- Ga_Si near the SiO2/Al0.25Ga0.75N polar-face interfaces, 2.0 Å into the amorphous SiO2 from interface 2, the N face, (000-1), of Al0.25Ga0.75N against SiO2, at a site bonded to 1 N + 3 O: DFT-HSE06 (remark: one site in one model; shallow levels aren't counted) stable charge with the Fermi level at the VBM of Al0.25Ga0.75N 0.00 e, stable charge with the Fermi level at the CBM of Al0.25Ga0.75N -1 e